First-principles data

Ge(111) surface covered with adsorbed hydrogen, neutral Bi atom on Ge's site, 1.25 nm² cell; RPBE//r2SCAN+rVV10 (remark: r2SCAN+rVV10 missed its lab check); segregation energy to the first (surface) atomic layer, referenced to the eighth layer (negative if favorable) 0.03 eV; segregation energy from the eighth atomic layer to the second atomic layer (negative if favourable) 0.12 eV; segregation energy from layer 8 to layer 3, negative if favorable -0.02 eV; segregation energy from layer 8 to layer 4, negative if favorable 0.01 eV; surface segregation energy from layer 8 with the site's H removed to ½ H2 in the gas phase (negative if favorable) -1.53 eV